Q: What does r2SCAN+U+rVV10 give for Tl₃W₂Cl₉ (P6₃/mmc)?
A: The magnitude of the W spin magnetic moment with spin-orbit coupling is 1.73 μ_B.

Task: estimate the r2SCAN result for BiNi2O4 (Fd-3m).
Answer: magnitude of the Ni spin magnetic moment with spin-orbit coupling 1.51 μ_B and total spin moment (SOC included) 3.11 μB per formula unit

Task: estimate the r2SCAN+rVV10 result for CsLiPuSe₃ (Cmcm).
Answer: magnitude of the Pu spin magnetic moment with spin-orbit coupling 3.98 μ_B

Task: estimate the r2SCAN+U result for SnVO2 (C2/m).
Answer: magnitude of the V spin magnetic moment with spin-orbit coupling 1.54 μ_B

Q: What does r2SCAN give for Ta₄Co₄Si₇ (I4/mmm)?
A: The magnitude of the Co spin magnetic moment with spin-orbit coupling is 0.15 μ_B.

Task: estimate the r2SCAN+U result for FeSnRuO₆ (P4₂nm).
Answer: magnitude of the Fe spin magnetic moment with spin-orbit coupling 3.97 μ_B, magnitude of the Ru spin magnetic moment with spin-orbit coupling 1.53 μ_B and total spin moment (SOC included) 2.01 μB per formula unit

Task: estimate the r2SCAN+rVV10 result for Cs₂UTe₃ (C2/m).
Answer: magnitude of the U spin magnetic moment with spin-orbit coupling 2.02 μ_B

Task: estimate the r2SCAN result for InIrO₄ (P2₁/c).
Answer: magnitude of the Ir spin magnetic moment with spin-orbit coupling 0.49 μ_B

Q: What does r2SCAN give for ScFe₆Sn₄Ge₂ (P6/mmm)?
A: The magnitude of the Fe spin magnetic moment with spin-orbit coupling is 2.62 μ_B.